First-principles data

When NiGa (P6/mmm) is calculated with DFT-PBEsol, the G-modulus is 80 GPa and the E is 204 GPa.